Simulation summary

According to DFT-LDA, Ga$_2$MgSiAs$_4$ [I-42m] (remark: doubtful: it includes the strain energy of another functional's geometry) has a formation energy of -0.3 eV/atom.
According to DFT-LDA, beta-SeO$_2$ (-0.8% biaxial strain in the (001) plane) has a calculated smallest direct gap of 3.858 eV.
At the rVV10 level, SnTiS$_3$Se [Pm] shows a volume of 23 Å³/atom.
According to DFT-LDA, Ge3Si [P-4m2] (remark: doubtful: the gap is so narrow that the bands may be inverted) has a hole mass (harmonic mean over directions) of 0.082 m_e.
According to HSE06 hybrid DFT, WMnBaO$_6$ [P312] (-1% uniaxial strain along [11-20]) has a volume of 14 Å³/atom.
At the r2SCAN meta-GGA level, SiGe$_9$ [I-4m2] (-0.8% uniaxial strain along [110]) (remark: without LO-TO splitting) shows a highest zone-center phonon of 400 cm-1.
At the HSE06 hybrid DFT level, Ag2ScGe [P4/mmm] shows a bulk modulus of 85 GPa.
According to GGA-PBEsol, Ga$_2$Co$_2$Ge [P-3m1] has an elastic constant C33 of 306.9 GPa, an elastic constant C44 of 76.76 GPa, a Poisson's ratio (Hill average) of 0.290, a longitudinal speed of sound in a polycrystal of 5.704 km/s, a transverse speed of sound in a polycrystal of 3.101 km/s and an elastic Debye temperature of 435.8 K.